DFT results

Cleavage along a (111) plane doped with Nb at Ir sites in cubic Ir (Fm3̄m) (Γ_Nb = 3.91 nm⁻² (1 per 4 primitive 2D cells), cell charge q = 0, cleaved between atomic planes spaced by 2.22 Å) was studied in PBEsol on rescaled r2SCAN geometries (remark: not checked against measurements), where its change in unrelaxed cleavage energy per Nb atom with respect to the pristine crystal equals 0.37 eV, its peak cohesive stress in unrelaxed cleavage, approximated by the stress at r2SCAN's peak-stress opening equals 44.8 GPa and its relative change in maximum cleavage stress with respect to the pristine crystal, estimated at the separation where the r²SCAN traction peaks equals 0.2 %.